Computed values

AM05 predicts that rhombohedral RuCoAl₂ (space group #166) has a density of states within about 0.4 eV of the Fermi level of 0.703 states/eV per atom.